Rb3TlCe2Se6 (C2/m)
functional: r2SCAN+rVV10 shifted to the HSE06 gap
calculated energy difference ΔE (absorption onset minus band gap): 0.16 eV
lowest photon energy with direct absorption coefficient α$_{dir}$ ≥ 10 μm⁻¹: 1.83 eV
direct-transition absorption coefficient α(589 nm): 14 per μm
ideal solar conversion efficiency of a 0.5 micron thick PV cell without phonon-assisted absorption: 27.4 %